DFT results

Se5Sn6Te in C2/m (at a pressure of 2 GPa) was studied in DFT-r2SCAN, where its cell volume per atom equals 27.1 Å^3/atom.

Within DFT (LDA), Cu2Sc2Sn in P4/mbm is found to have a cell volume per atom of 16.7 Å^3/atom.

Within PET-OMat-S (machine-learned potential), Mo3Ru4Ti in I4/mmm is found to have a cell volume per atom of 14.9 Å^3/atom.

Within DFT-r2SCAN, Co7Cr in P4/mmm (remark: doubtful) is found to have a cell volume per atom of 11.2 Å^3/atom.